Relaxed structures from a DFT study of these cases:
- an O vacancy with added NH near the interface of SiO2 on the polar faces of 4H-SiC (model 3)
- an O vacancy near the interface of SiO2 on the polar faces of 4H-SiC (model 3)

They can include metastable forms and reference structures, such as a clean host or a free molecule. Learned potentials proposed many of the starting structures, and made any amorphous part.

A periodic cell (C91H9NO61Si119, charge +2, net moment 2 μB), relaxed in r2SCAN:
281
Lattice="11.0972 0 0 -0.4268 11.089 0 -0.2774 0.1456 26.3739" pbc="T T T"
C 4.127 4.505 0.596
C 3.275 7.496 0.578
C 0.028 0.045 0.73
C 8.028 0.786 0.658
C 5.032 1.53 0.68
C 1.974 2.154 0.71
C 10.133 3.003 0.714
C 7.136 3.764 0.666
C 1.164 5.208 0.728
C 6.312 6.71 0.744
C 5.508 9.648 0.664
C 9.3 5.961 0.777
C 0.331 8.168 0.768
C 8.503 8.981 0.798
C 2.419 10.434 0.798
Si 3.731 2.766 1.224
Si 9.752 1.26 1.268
Si 6.741 2.031 1.298
Si 0.709 3.502 1.338
Si 8.843 4.242 1.311
Si 5.854 4.985 1.296
Si 2.87 5.743 1.261
Si 8.026 7.201 1.326
Si 5.014 7.944 1.29
Si 4.204 10.89 1.273
Si -0.11 6.448 1.356
Si 2.016 8.647 1.365
Si 10.213 9.433 1.394
Si 7.17 10.184 1.358
Si 1.586 0.532 1.623
C 3.722 2.758 3.149
C 9.73 1.269 3.189
C 6.728 2.017 3.188
C 0.752 3.488 3.216
C 8.858 4.23 3.205
C 5.861 4.977 3.185
C 2.886 5.729 3.169
C -0.093 6.453 3.236
C 8.018 7.21 3.214
C 5.012 7.938 3.188
C 2.041 8.67 3.242
C 7.166 10.157 3.23
C 4.17 10.886 3.184
C 10.177 9.419 3.268
C 1.613 0.538 3.401
Si 6.304 0.294 3.84
Si 8.437 2.504 3.831
Si 5.441 3.253 3.811
Si 2.464 3.999 3.822
Si 7.577 5.471 3.83
Si 4.588 6.213 3.825
Si 6.725 8.426 3.84
Si 3.349 1.045 3.873
Si 0.304 1.787 3.904
Si 10.563 4.732 3.854
Si 1.612 6.939 3.863
Si 9.723 7.687 3.869
Si 3.748 9.166 3.851
Si 0.763 9.877 3.94
Si 8.876 10.645 3.865
C 6.306 0.287 5.734
C 8.441 2.504 5.73
C 5.446 3.249 5.711
C 2.466 3.992 5.725
C 10.577 4.73 5.747
C 7.582 5.467 5.727
C 4.591 6.209 5.722
C 6.727 8.418 5.735
C 3.744 9.168 5.747
C 3.334 1.039 5.758
C 0.324 1.78 5.779
C 1.614 6.945 5.754
C 9.723 7.684 5.758
C 0.764 9.893 5.808
C 8.873 10.638 5.756
Si 6.727 2.015 6.344
Si 5.87 4.976 6.345
Si 1.619 0.546 6.394
Si 9.716 1.275 6.379
Si 3.747 2.765 6.364
Si 0.764 3.506 6.381
Si 8.867 4.235 6.353
Si 2.892 5.714 6.369
Si -0.092 6.456 6.385
Si 8.013 7.19 6.365
Si 5.019 7.929 6.365
Si 2.047 8.662 6.404
Si 10.147 9.402 6.403
Si 7.161 10.138 6.364
Si 4.178 10.888 6.377
C 6.727 2.012 8.23
C 3.741 2.761 8.25
C 8.875 4.237 8.24
C 5.868 4.976 8.234
C 1.618 0.545 8.284
C 9.723 1.267 8.259
C 0.768 3.502 8.271
C 2.885 5.715 8.26
C -0.088 6.46 8.279
C 8.022 7.189 8.253
C 5.015 7.925 8.253
C 2.041 8.665 8.292
C 10.151 9.401 8.291
C 7.163 10.128 8.253
C 4.173 10.886 8.262
Si 7.159 3.744 8.836
Si 8.007 0.769 8.853
Si 5.015 1.529 8.874
Si 2.048 2.273 8.914
Si 10.153 2.996 8.867
Si 4.156 4.481 8.882
Si 1.185 5.228 8.912
Si 9.304 5.965 8.889
Si 6.312 6.706 8.865
Si 3.313 7.429 8.916
Si 0.337 8.18 8.942
Si 8.449 8.903 8.917
Si 5.45 9.647 8.882
Si 2.469 10.392 8.909
Si -0.516 11.123 8.903
C 8.002 0.757 10.733
C 7.16 3.75 10.712
C 6.32 6.712 10.743
C 5.011 1.532 10.776
C 2.052 2.279 10.829
C 10.15 2.98 10.757
C 4.144 4.483 10.774
C 1.176 5.228 10.816
C 9.32 5.963 10.795
C 3.303 7.426 10.824
C 8.461 8.891 10.836
C 5.448 9.642 10.768
C 2.471 10.399 10.802
C -0.507 11.115 10.805
C 0.343 8.187 10.866
Si 9.708 1.237 11.329
Si 6.731 2.021 11.296
Si 8.873 4.233 11.32
Si 5.862 4.993 11.303
Si 1.627 0.545 11.428
Si 0.746 3.504 11.415
Si 8.019 7.149 11.448
Si 5.023 7.913 11.393
Si 7.155 10.118 11.391
Si 4.182 10.883 11.396
Si 3.768 2.78 11.473
Si 2.873 5.699 11.47
Si -0.077 6.462 11.485
Si 2.058 8.692 11.484
Si 10.16 9.411 11.509
C 5.832 5.013 13.112
C 9.698 1.196 13.24
C 6.759 2.021 13.174
C 8.878 4.21 13.21
C 1.637 0.572 13.313
C 0.717 3.52 13.31
C 5.022 7.888 13.267
C 7.141 10.094 13.271
C 4.206 10.895 13.276
C 2.858 5.684 13.416
C -0.062 6.469 13.416
C 8.025 7.09 13.38
C 2.088 8.732 13.407
Si 8.47 2.48 13.522
C 3.814 2.786 13.454
C 10.167 9.433 13.474
Si 6.332 0.312 13.808
Si 0.284 1.761 13.833
Si 3.379 1.028 13.931
Si 5.64 3.358 13.923
Si 10.519 4.745 13.945
Si 7.482 5.277 13.913
Si 4.603 6.161 13.879
Si 6.73 8.333 13.867
Si 2.414 3.934 14.049
Si 1.666 7.014 14.038
Si 9.716 7.666 14.038
Si 3.857 9.174 13.965
Si 8.788 10.605 13.988
Si 0.816 9.982 14.065
C 6.861 4.043 15.307
O 6.452 0.555 15.413
N -0.048 2.065 15.464
O 4.742 5.981 15.502
H 9.689 7.657 15.518
O 6.677 8.22 15.491
O 3.416 0.853 15.552
O 10.132 4.785 15.552
O 1.88 7.304 15.647
O 4.233 9.199 15.588
O 8.473 10.699 15.616
H 7.621 3.324 15.665
O 2.119 3.707 15.682
O 0.986 10.269 15.706
H 6.43 4.449 16.211
Si 5.526 8.758 16.509
Si 7.128 11.101 16.471
Si 2.373 0.187 16.599
Si 1.053 2.764 16.552
Si 10.493 4.97 17.127
Si 4.575 6.092 17.108
Si 1.806 6.871 17.21
O 1.646 1.469 17.303
O 0.396 6.18 17.302
O 6.325 9.939 17.285
O 7.927 1.208 17.468
O 3.04 5.885 17.514
O 5.092 7.579 17.521
O 0.202 3.649 17.606
O 2.676 10.559 17.829
O 5.387 4.936 17.864
O 9.291 5.469 18.088
O 1.802 7.915 18.439
O 6.969 3.199 18.933
Si 7.576 1.704 18.951
Si 5.674 4.121 19.231
Si 2.548 10.547 19.449
Si 9.603 6.278 19.493
O 10.482 7.659 19.461
O 6.521 0.704 19.684
O 4.426 3.186 19.657
Si 0.877 8.248 19.746
O 8.965 1.691 19.785
O 3.806 9.63 19.927
O 1.122 9.858 19.875
O 3.034 0.955 20.078
O 8.157 6.686 20.058
O 5.984 5.196 20.393
O 10.424 5.185 20.385
O 5.84 7.858 20.509
Si 3.823 2.183 20.788
Si 6.745 6.557 20.82
Si 4.756 8.94 21.041
O 1.342 7.633 21.183
Si 6.269 0.605 21.297
Si 9.032 1.721 21.393
O 5.013 1.54 21.683
O 5.58 10.159 21.744
O 2.904 3.044 21.795
Si 10.346 4.507 21.848
O 9.396 3.205 21.876
O 10.115 0.676 21.984
O 7.594 1.235 21.989
O 2.784 5.703 22.106
O 3.797 8.145 22.064
Si 2.455 7.281 22.3
O 7.078 6.419 22.407
O 0.677 4.15 22.488
Si 2.28 4.261 22.641
O 9.632 5.593 22.788
O 8.731 9.639 23.242
Si 8.244 6.018 23.44
Si 9.489 11.062 23.412
O 2.006 7.595 23.871
O -0.132 11.015 24.095
O 2.693 4.203 24.23
O 8.661 7.288 24.336
Si 8.051 8.75 24.41
O 9.042 0.83 24.464
O 7.771 4.925 24.508
O 6.444 8.627 24.517
O 5.277 4.126 24.604
O 7.155 2.437 24.656
O 3.945 9.131 24.69
O 5.955 11.115 24.658
O 4.095 6.417 24.759
Si 3.173 7.734 25.033
Si 3.922 4.832 25.096
Si 7.597 0.995 25.171
Si 6.761 3.882 25.182
Si 5.38 9.685 25.175
Si 0.781 0.384 25.544
O 1.397 1.952 25.712
O 8.534 9.455 25.782
O 1.769 10.615 25.788
H 4.764 1.658 25.955
H 9.884 3.178 25.99
H 0.834 5.344 26.003
H 6.051 6.854 26.023
H 0.047 8.318 26.043
H 9.054 6.122 26.062

A periodic cell (C91H9NO61Si119), relaxed in r2SCAN:
281
Lattice="11.0972 0 0 -0.4268 11.089 0 -0.2774 0.1456 26.3739" pbc="T T T"
C 4.129 4.495 0.597
C 3.28 7.481 0.58
C 0.044 0.049 0.733
C 8.037 0.786 0.659
C 5.035 1.522 0.686
C 1.966 2.18 0.739
C 10.136 3.008 0.716
C 7.139 3.76 0.667
C 1.161 5.217 0.732
C 6.319 6.705 0.747
C 5.515 9.642 0.665
C 9.304 5.962 0.78
C 0.339 8.168 0.778
C 8.515 8.982 0.807
C 2.42 10.406 0.825
Si 3.723 2.749 1.221
Si 9.777 1.259 1.259
Si 6.743 2.023 1.297
Si 0.733 3.494 1.322
Si 8.854 4.237 1.308
Si 5.856 4.978 1.294
Si 2.872 5.736 1.255
Si 8.036 7.2 1.326
Si 5.019 7.937 1.288
Si 4.194 10.88 1.267
Si -0.098 6.451 1.354
Si 2.035 8.653 1.361
Si 10.236 9.442 1.391
Si 7.179 10.181 1.357
Si 1.631 0.539 1.604
C 9.737 1.269 3.187
C 6.735 2.014 3.188
C 3.731 2.754 3.152
C 0.755 3.491 3.217
C 8.862 4.229 3.204
C 5.867 4.974 3.184
C 2.892 5.723 3.169
C -0.089 6.451 3.239
C 8.024 7.209 3.215
C 5.018 7.934 3.187
C 2.048 8.658 3.249
C 7.173 10.156 3.23
C 4.177 10.881 3.186
C 10.185 9.418 3.27
C 1.623 0.536 3.396
Si 6.309 0.291 3.837
Si 8.447 2.501 3.825
Si 5.445 3.249 3.808
Si 2.467 3.993 3.816
Si 10.573 4.728 3.848
Si 7.585 5.468 3.825
Si 4.592 6.208 3.821
Si 6.732 8.424 3.836
Si 3.751 9.162 3.849
Si 3.353 1.04 3.871
Si 0.319 1.785 3.892
Si 1.618 6.936 3.86
Si 9.734 7.687 3.864
Si 0.776 9.878 3.931
Si 8.888 10.645 3.859
C 6.312 0.285 5.733
C 8.447 2.501 5.727
C 5.453 3.247 5.711
C 2.474 3.989 5.724
C 10.582 4.728 5.745
C 7.588 5.465 5.725
C 4.597 6.206 5.721
C 6.733 8.415 5.733
C 3.751 9.164 5.748
C 3.343 1.035 5.759
C 0.331 1.776 5.774
C 1.62 6.94 5.755
C 9.729 7.682 5.756
C 0.772 9.89 5.805
C 8.88 10.636 5.753
Si 6.734 2.013 6.341
Si 8.873 4.233 6.349
Si 5.876 4.973 6.343
Si 1.626 0.542 6.389
Si 9.724 1.273 6.373
Si 3.754 2.762 6.362
Si 0.769 3.502 6.375
Si 2.898 5.71 6.367
Si -0.087 6.452 6.381
Si 8.02 7.188 6.361
Si 5.025 7.926 6.363
Si 2.052 8.659 6.401
Si 10.154 9.4 6.397
Si 7.168 10.136 6.36
Si 4.184 10.886 6.377
C 6.733 2.01 8.227
C 3.749 2.758 8.249
C 8.88 4.235 8.235
C 5.875 4.973 8.234
C 7.169 10.124 8.249
C 1.626 0.541 8.279
C 9.73 1.264 8.253
C 0.775 3.499 8.265
C 2.894 5.712 8.257
C -0.082 6.458 8.275
C 8.028 7.187 8.251
C 5.022 7.921 8.252
C 2.048 8.662 8.291
C 10.158 9.398 8.286
C 4.179 10.884 8.263
Si 8.013 0.766 8.849
Si 7.167 3.741 8.837
Si 5.022 1.527 8.878
Si 2.054 2.268 8.914
Si 10.16 2.994 8.864
Si 4.161 4.477 8.884
Si 1.192 5.226 8.907
Si 9.31 5.96 8.886
Si 6.319 6.702 8.864
Si 3.318 7.425 8.917
Si 0.343 8.178 8.94
Si 8.457 8.9 8.915
Si 5.457 9.644 8.881
Si 2.474 10.389 8.911
Si -0.507 11.12 8.899
C 8.006 0.753 10.723
C 10.157 2.978 10.746
C 7.168 3.746 10.713
C 6.327 6.708 10.742
C 5.019 1.53 10.781
C 2.06 2.274 10.822
C 4.15 4.479 10.775
C 1.185 5.228 10.801
C 9.326 5.958 10.79
C 3.309 7.421 10.826
C 8.469 8.888 10.833
C 5.454 9.638 10.766
C 2.475 10.395 10.803
C -0.498 11.111 10.794
C 0.35 8.186 10.861
Si 9.716 1.233 11.323
Si 6.743 2.017 11.304
Si 8.885 4.225 11.324
Si 5.868 4.987 11.303
Si 1.629 0.546 11.443
Si 0.755 3.504 11.415
Si 8.028 7.145 11.445
Si 5.029 7.909 11.392
Si 7.163 10.118 11.388
Si 4.186 10.879 11.398
Si 3.768 2.775 11.48
Si 2.874 5.692 11.475
Si -0.069 6.457 11.475
Si 2.063 8.687 11.49
Si 10.17 9.413 11.509
C 5.838 5.008 13.111
C 9.697 1.181 13.198
C 6.775 2.02 13.184
C 8.888 4.204 13.212
C 1.632 0.58 13.316
C 0.718 3.509 13.272
C 5.03 7.883 13.265
C 7.15 10.092 13.265
C 4.21 10.889 13.277
C 2.858 5.673 13.427
C -0.058 6.463 13.393
C 8.033 7.087 13.376
C 2.091 8.72 13.419
Si 8.502 2.467 13.548
C 3.813 2.783 13.46
C 10.176 9.432 13.472
Si 6.337 0.309 13.802
Si 3.369 1.024 13.931
Si 0.247 1.782 13.897
Si 5.643 3.35 13.922
Si 10.541 4.729 13.939
Si 7.494 5.268 13.908
Si 4.605 6.154 13.874
Si 6.74 8.334 13.858
Si 1.656 6.997 14.035
Si 9.73 7.663 14.026
Si 3.859 9.167 13.964
Si 8.806 10.616 13.985
Si 2.376 3.907 14.064
Si 0.825 9.997 14.075
C 6.868 4.041 15.305
O 6.447 0.544 15.411
O 3.432 0.842 15.549
N -0.171 1.899 15.473
O 10.159 4.883 15.542
O 4.763 5.99 15.5
H 9.709 7.654 15.507
O 6.689 8.223 15.484
O 4.234 9.17 15.592
O 8.454 10.661 15.609
H 7.627 3.322 15.664
O 2.018 3.65 15.672
O 1.792 7.234 15.663
O 1.033 10.233 15.715
H 6.441 4.452 16.207
Si 0.888 2.636 16.489
Si 5.539 8.755 16.503
Si 7.131 11.093 16.46
Si 2.371 0.206 16.601
Si 10.485 4.924 17.131
Si 4.614 6.095 17.104
Si 1.808 6.822 17.23
O 1.681 1.483 17.324
O 6.325 9.939 17.287
O 7.917 1.203 17.46
O 3.088 5.897 17.525
O 0.474 6.031 17.47
O 5.141 7.573 17.528
O 0.057 3.533 17.579
O 2.698 10.562 17.821
O 5.422 4.933 17.86
O 9.277 5.5 18.06
O 1.803 7.916 18.422
Si 7.587 1.693 18.945
O 6.997 3.197 18.95
Si 5.698 4.12 19.228
Si 2.562 10.552 19.432
Si 9.611 6.29 19.465
O 10.486 7.676 19.457
O 6.521 0.705 19.683
O 4.451 3.188 19.657
Si 0.889 8.251 19.733
O 8.976 1.656 19.778
O 3.818 9.632 19.921
O 1.139 9.859 19.869
O 3.052 0.952 20.082
O 8.169 6.702 20.05
O 6.001 5.202 20.388
O 10.419 5.193 20.367
O 5.853 7.864 20.507
Si 3.835 2.186 20.782
Si 6.761 6.563 20.814
Si 4.764 8.944 21.036
O 1.353 7.633 21.173
Si 6.275 0.61 21.296
Si 9.045 1.708 21.386
O 5.023 1.547 21.685
O 5.586 10.163 21.741
O 2.913 3.05 21.783
O 9.411 3.199 21.845
Si 10.351 4.508 21.826
O 10.121 0.667 21.987
O 7.601 1.24 21.983
O 2.793 5.706 22.094
O 3.805 8.145 22.054
Si 2.463 7.283 22.297
O 7.09 6.421 22.399
O 0.686 4.158 22.46
Si 2.288 4.265 22.634
O 9.632 5.579 22.779
O 8.748 9.638 23.246
Si 8.249 6.013 23.439
Si 9.506 11.063 23.427
O 2.015 7.595 23.864
O -0.12 11.026 24.097
O 2.699 4.204 24.218
O 8.674 7.285 24.325
Si 8.066 8.749 24.415
O 9.037 0.832 24.455
O 7.765 4.92 24.499
O 6.459 8.624 24.513
O 5.279 4.124 24.602
O 7.152 2.433 24.655
O 3.964 9.114 24.682
O 5.962 11.108 24.658
O 4.092 6.409 24.752
Si 3.175 7.731 25.044
Si 3.922 4.827 25.104
Si 7.599 0.992 25.179
Si 6.76 3.877 25.189
Si 5.391 9.677 25.182
Si 0.829 0.389 25.548
O 1.372 1.963 25.692
O 8.545 9.451 25.784
O 1.75 10.542 25.774
H 4.766 1.65 25.961
H 9.892 3.178 25.991
H 0.833 5.356 26.007
H 6.058 6.849 26.025
H 9.064 6.121 26.066
H 0.062 8.323 26.053

A periodic cell (C91H9NO61Si119, charge +2), relaxed in r2SCAN:
281
Lattice="11.0972 0 0 -0.4268 11.089 0 -0.2774 0.1456 26.3739" pbc="T T T"
C 4.119 4.494 0.597
C 3.263 7.482 0.59
C 0.03 0.048 0.745
C 8.022 0.784 0.669
C 5.02 1.521 0.691
C 1.95 2.179 0.743
C 10.12 3.007 0.722
C 7.13 3.761 0.674
C 1.146 5.217 0.737
C 5.499 9.642 0.673
C 9.289 5.962 0.793
C 6.303 6.706 0.753
C 0.323 8.168 0.786
C 8.498 8.983 0.817
C 2.406 10.405 0.84
Si 3.707 2.749 1.218
Si 9.762 1.258 1.261
Si 6.729 2.024 1.296
Si 0.717 3.493 1.321
Si 8.841 4.237 1.313
Si 5.843 4.977 1.292
Si 2.857 5.735 1.252
Si 8.02 7.2 1.33
Si 5.002 7.937 1.29
Si 4.18 10.88 1.271
Si -0.113 6.451 1.358
Si 2.018 8.653 1.367
Si 10.219 9.442 1.395
Si 7.162 10.181 1.363
Si 1.615 0.54 1.612
C 9.718 1.27 3.195
C 6.715 2.016 3.193
C 3.711 2.756 3.157
C 0.735 3.492 3.222
C 8.844 4.23 3.214
C 5.848 4.975 3.19
C 2.873 5.723 3.173
C -0.108 6.452 3.249
C 8.005 7.209 3.224
C 4.998 7.933 3.194
C 7.153 10.156 3.24
C 4.157 10.881 3.194
C 2.027 8.657 3.26
C 10.165 9.417 3.28
C 1.603 0.537 3.406
Si 6.288 0.292 3.833
Si 8.427 2.502 3.822
Si 5.424 3.249 3.803
Si 2.446 3.994 3.813
Si 10.554 4.729 3.848
Si 7.565 5.468 3.824
Si 4.571 6.207 3.818
Si 6.711 8.423 3.835
Si 3.731 9.16 3.847
Si 3.333 1.042 3.87
Si 0.3 1.787 3.891
Si 1.599 6.935 3.861
Si 9.714 7.687 3.867
Si 0.756 9.879 3.932
Si 8.868 10.646 3.858
C 6.287 0.286 5.735
C 8.424 2.503 5.732
C 5.428 3.248 5.715
C 2.446 3.992 5.73
C 7.564 5.466 5.734
C 4.572 6.206 5.728
C 6.709 8.414 5.74
C 3.318 1.038 5.767
C 0.31 1.78 5.781
C 10.559 4.73 5.753
C 1.598 6.939 5.767
C 9.706 7.683 5.771
C 3.728 9.16 5.753
C 0.75 9.892 5.813
C 8.857 10.639 5.761
Si 6.709 2.015 6.33
Si 8.851 4.233 6.341
Si 5.85 4.974 6.332
Si 7.142 10.137 6.344
Si 1.6 0.545 6.386
Si 9.703 1.278 6.366
Si 3.725 2.768 6.353
Si 0.743 3.505 6.374
Si 2.874 5.709 6.367
Si -0.109 6.453 6.38
Si 7.995 7.188 6.358
Si 5.001 7.923 6.358
Si 2.028 8.658 6.397
Si 10.133 9.405 6.393
Si 4.158 10.882 6.362
C 6.704 2.011 8.229
C 8.856 4.237 8.241
C 5.847 4.973 8.237
C 7.138 10.126 8.24
C 1.594 0.544 8.293
C 9.707 1.274 8.255
C 3.714 2.768 8.25
C 0.742 3.504 8.283
C 2.87 5.709 8.278
C -0.105 6.459 8.289
C 7.999 7.188 8.268
C 4.995 7.916 8.265
C 2.019 8.661 8.3
C 10.134 9.408 8.296
C 4.146 10.874 8.253
Si 7.997 0.764 8.821
Si 4.976 1.519 8.836
Si 7.142 3.749 8.814
Si 2.02 2.273 8.907
Si 10.127 2.999 8.87
Si 4.144 4.479 8.886
Si 1.167 5.226 8.916
Si 9.289 5.958 8.879
Si 6.287 6.692 8.862
Si 3.289 7.425 8.916
Si 0.313 8.181 8.935
Si 8.43 8.915 8.886
Si 5.428 9.643 8.864
Si 2.441 10.389 8.902
Si 10.554 11.135 8.908
C 7.99 0.748 10.693
C 4.957 1.515 10.719
C 7.145 3.747 10.699
C 2.016 2.28 10.829
C 10.121 2.989 10.785
C 4.141 4.477 10.82
C 1.162 5.228 10.833
C 9.299 5.957 10.801
C 6.297 6.686 10.773
C 3.278 7.418 10.839
C 8.441 8.922 10.816
C 5.422 9.632 10.766
C 2.433 10.392 10.811
C 10.546 11.142 10.827
C 0.313 8.19 10.872
Si 6.695 1.992 11.17
Si 8.846 4.221 11.331
Si 5.865 4.95 11.331
Si 1.587 0.549 11.433
Si 9.65 1.265 11.385
Si 3.73 2.752 11.445
Si 0.722 3.508 11.432
Si 8.015 7.192 11.352
Si 4.996 7.903 11.387
Si 7.125 10.137 11.354
Si 4.146 10.878 11.364
Si 2.856 5.695 11.492
Si -0.094 6.462 11.484
Si 2.026 8.684 11.486
Si 10.144 9.433 11.496
C 6.688 1.967 12.949
C 1.579 0.584 13.321
C 9.585 1.271 13.299
C 0.68 3.512 13.322
C 8.827 4.227 13.289
C 5.888 4.924 13.282
C 8.031 7.205 13.296
C 5.009 7.86 13.268
C 7.106 10.121 13.275
C 4.168 10.876 13.279
C 3.762 2.754 13.431
C -0.081 6.47 13.423
C 2.055 8.715 13.424
C 2.859 5.662 13.463
C 10.144 9.463 13.476
Si 7.576 5.485 13.559
Si 6.294 0.352 13.67
Si 8.239 2.519 13.811
Si 6.695 8.378 13.839
Si 3.318 1.007 13.921
Si 0.201 1.787 13.866
Si 5.584 3.145 13.854
Si 4.605 6.138 13.931
Si 3.818 9.146 13.945
Si 10.51 4.747 13.985
Si 9.729 7.704 14.021
Si 8.768 10.652 13.953
Si 2.368 3.902 14.062
Si 1.648 6.995 14.069
Si 0.799 9.998 14.081
C 6.872 2.562 15.273
O 6.589 1.005 15.358
O 3.43 0.836 15.541
N -0.057 1.907 15.53
O 4.859 5.977 15.529
H 9.618 7.663 15.497
O 6.697 8.266 15.464
O 10.176 4.822 15.597
O 4.191 9.152 15.567
O 8.448 10.747 15.6
O 2.047 3.617 15.685
O 1.824 7.235 15.688
O 1.004 10.261 15.725
H 10.465 1.205 15.981
H 6.934 2.883 16.308
Si 7.59 0.128 16.466
Si 5.511 8.778 16.456
Si 2.409 0.171 16.62
Si 1.016 2.673 16.594
Si 4.716 6.098 17.135
O 6.173 10.121 17.089
Si 10.527 4.913 17.185
Si 1.878 6.809 17.261
O 1.727 1.451 17.369
O 8.045 1.196 17.536
O 3.182 5.906 17.532
O 0.572 5.964 17.471
O 5.209 7.61 17.52
O 0.092 3.503 17.632
O 5.552 4.921 17.822
O 2.75 10.524 17.813
O 9.326 5.511 18.084
O 1.846 7.899 18.441
O 7.055 3.185 18.947
Si 7.662 1.696 19.029
Si 5.758 4.12 19.222
O 10.523 7.675 19.441
Si 2.61 10.543 19.44
Si 9.636 6.301 19.506
O 4.5 3.185 19.609
O 6.594 0.681 19.702
Si 0.92 8.251 19.749
O 9.048 1.687 19.84
O 1.176 9.862 19.849
O 3.864 9.63 19.925
O 3.097 0.961 20.038
O 8.188 6.723 20.055
O 6.036 5.205 20.375
O 10.433 5.192 20.391
O 5.871 7.858 20.536
Si 3.871 2.199 20.753
Si 6.789 6.563 20.84
Si 4.786 8.941 21.069
O 1.364 7.642 21.185
Si 6.307 0.606 21.322
Si 9.08 1.73 21.458
O 5.052 1.556 21.657
O 2.947 3.074 21.733
O 5.609 10.165 21.764
O 9.42 3.226 21.909
Si 10.379 4.523 21.866
O 10.141 0.67 22.03
O 7.619 1.26 22.005
O 2.808 5.716 22.094
O 3.808 8.157 22.071
Si 2.47 7.288 22.318
O 7.124 6.39 22.412
O 0.719 4.145 22.459
Si 2.321 4.265 22.625
O 9.686 5.621 22.804
O 8.723 9.633 23.256
Si 8.284 6.005 23.466
Si 9.499 11.045 23.459
O 2.001 7.6 23.872
O -0.13 10.988 24.123
O 2.734 4.182 24.203
O 8.659 7.283 24.359
Si 8.041 8.745 24.428
O 9.029 0.833 24.47
O 7.825 4.88 24.502
O 6.435 8.611 24.517
O 5.308 4.176 24.598
O 7.122 2.42 24.665
O 3.943 9.122 24.691
O 5.956 11.098 24.66
O 4.072 6.42 24.759
Si 3.932 4.834 25.102
Si 3.156 7.739 25.056
Si 7.587 0.985 25.189
Si 6.774 3.878 25.192
Si 5.375 9.673 25.188
Si 0.82 0.381 25.561
O 1.357 1.957 25.699
O 8.515 9.46 25.793
O 1.741 10.537 25.791
H 4.751 1.647 25.965
H 9.873 3.179 25.997
H 0.813 5.359 26.011
H 6.043 6.852 26.031
H 9.051 6.12 26.079
H 0.046 8.323 26.061
